{"compound": "a single Mn adatom on Si(100)-(2×1), with one Cl on each dimer atom", "method": "r²SCAN+rVV10", "remark": "the adatom is metastable, as it's lower once it enters or rearranges the surface; may depend on the cell and k-mesh", "distance to the nearest Cl atom (at its lowest site) [Å]": 2.70, "height above the clean surface's outermost atom (at its lowest site) [Å]": -1.03, "Bader charge (at its lowest site) [e]": 1.07, "magnitude of its Hirshfeld spin moment (at its lowest site) [μB]": 4.88}